Crystal, Case, Functional, Remark, Trap depth Ec − Et (0/−2) [eV]
low-density amorphous InGaZnO4 (mass density 4.75 g/cm³) containing an O_i defect, "site forming a peroxide in charge state 0, one O bonded to Ga (1.91 Å) and Zn (2.03 Å), the other to Ga (1.89 Å) and Zn (2.20 Å)", DFT (r2SCAN), "a learned potential made the glass; not checked against measurements, and a related check on crystals missed; the RPA puts such levels lower in energy; one site in one model", 0.87